DFT results

Within transition-state theory on rev-vdW-DF2//r²SCAN+rVV10 (no better than guessing on published processes), the initial uptake of bis(tert-butylimido)bis(dimethylamido)molybdenum after the inhibitor 3-hexyne (100 Pa; a full layer wherever it stays) on pristine TiN(100) against an amorphous Al2O3 surface carrying 7.2 OH groups per nm² (precursor gas at 10 Pa) (remark: this method missed its lab check on sticking probabilities; first steps on ideal surfaces, not a film's selectivity; one patch of a glass that a learned potential made; the limits are for a further step that takes 1 s or no time; the slab has a lower form; this approach missed its lab check on selectivity; uptake on TiN(100) is rough) is found to have a lower limit of log10 of the uptake rate on TiN(100) over that on Al2O3 at 250 °C of 0.3, a lower limit of log10 of the uptake rate on TiN(100) over that on Al2O3 at 350 °C of -27.0, an upper bound of the log10 uptake-rate ratio of TiN(100) to Al2O3 at 250 °C of 1.6 and an upper bound of the log10 uptake-rate ratio of TiN(100) to Al2O3 at 350 °C of -23.5.